Crystal  Symmetry  System  Method  Remark  Result
Ga$_{2}$Al$_{2}$Sb$_{3}$P  #6  -  DFT (PBEsol)  -  mean interatomic distance between antimony and its 4 nearest neighbouring atoms 2.641 angstrom; mean interatomic distance between phosphorus and its 4 nearest neighbouring atoms 2.428 angstrom
BaYAgS$_{2}$Se  #63  Sb dopant on a Se site (Sb$_{\mathrm{Se}}$), 1 in 6  DFT (PBEsol)  doubtful: the moment doesn't fit the electron count, so bands are partly filled on this k-mesh  total spin magnetic moment of the cell 0.750 μ_B; largest on-site spin moment 0.160 μ_B
La$_{2}$Pd$_{6}$B  #166  -  DFT (PBEsol)  -  ΔE$_{f}$ -0.7 eV per atom
Zr3Ti3Sn2Si  P-62m  Mo substituting for Zr, 1 in 9  DFT (r2SCAN)  -  density of states N(E) averaged over approximately E$_{F}$ ± 0.4 eV 0.513 states/eV per atom
Zn₂AuEuGe  Fmm2  -  DFT (PBEsol)  -  calculated band gap E$_{g}$ 0.0 eV
Ni$_{4}$Zn  #87  (110) slab, 7.8 Å film  DFT (PBEsol)  -  surface energy per unit area 2.8 J m-2
HfZrIBr$_{3}$Cl$_{2}$  #1  -  MACE-MPA-0 (machine-learned potential)  doubtful: it includes the strain energy of another functional's geometry  ΔE$_{f}$ -1.6 eV per atom
AgAlSe$_{2}$ (silver aluminum diselenide)  #166  (10$\bar{1}$0) slab, 4.3 Å film  DFT (PBEsol)  doubtful  electron work function 5.2 eV
Zr$_{3}$Pd$_{2}$In  #123  (110) slab, 8.9 Å film  DFT (r2SCAN)  -  electron work function 3.8 eV
Cs$_{2}$InCrI$_{2}$Cl$_{4}$  #139  -  hybrid DFT (HSE06)  -  volume 36 A^3/atom
Fr$_{2}$ScInCl$_{6}$  #225  -  PET-MAD-S 1.6 (machine-learned potential)  -  incompressibility 21 GPa
La$_{3}$Mn$_{2}$Sb$_{3}$O$_{14}$  #166  -  DFT (PBEsol)  -  magnetic moment per atom 0.5 μ_B/atom
CaMg$_{14}$Zr  #187  neutral Zr antisite on the Mg site (Zr$_{\mathrm{Mg}}$) (next to 10 Mg and 2 Zr), 32-atom cell, from the pure elements  hybrid DFT (HSE06)  doubtful: it includes the strain energy of another functional's geometry  formation enthalpy 0.5 eV
GaBPSb  #156  -  DFT (r2SCAN)  -  calculated largest spacing between adjacent energy levels near the Fermi level 0.855 eV; calculated energy gap between occupied and unoccupied states 0.855 eV
SrAuBi  #194  Se dopant on a Bi site (Se$_{\mathrm{Bi}}$), 1 in 8  r²SCAN-L  -  calculated energy gap between occupied and unoccupied states 0.000 eV
Ru4Co5  I4/mmm  -  TM  doubtful: it includes the strain energy of another functional's geometry  ΔE$_{f}$ 0.2 eV per atom
YGe$_{2}$TaO$_{8}$  #82  neutral missing Ge atom (V$_{\mathrm{Ge}}$) (site 2 of 2), 24-atom cell, from the pure elements  LAK  doubtful: it includes the strain energy of another functional's geometry  formation enthalpy 10.8 eV
Pd$_{5}$Zn$_{4}$Al  #123  (110) slab, 6.6 Å film  r²SCAN+SOC  -  density of states N(E) averaged over approximately E$_{F}$ ± 0.2 eV 0.374 states/eV per atom
RuPtZnAl  #216  (110) slab, 4.2 Å film  rev-vdW-DF2  -  density of states N(E) averaged over approximately E$_{F}$ ± 0.2 eV 0.972 states/eV per atom
SnGeTe3  Ima2  -  DFT (PBEsol)  -  lattice constant a 4.143 angstrom; unit-cell parameter b 12.58 angstrom; lattice parameter c 11.90 angstrom
HfCuGeSi  #129  -  DFT (r2SCAN)  -  lattice constant a 3.725 angstrom; lattice parameter c 8.980 angstrom; theoretical density 9.134 g/cc; mean NN distance 2.545 angstrom; shortest interatomic distance 2.393 angstrom
Cu$_{11}$Ga$_{3}$  #6  In dopant on a Ga site (In$_{\mathrm{Ga}}$) (site 1 of 2), 1 in 6  r²SCAN+D3(BJ)  -  substitution energy E$_{sub}$ 0.6 eV
V3Cr2  I4/mmm  -  DFT (PBEsol)  -  volume 12 A^3/atom
Cu$_{2}$SiSSe$_{2}$  #36  (100) slab, 17.0 Å film  MS-PBEl  -  VBM depth below vacuum 4.9 eV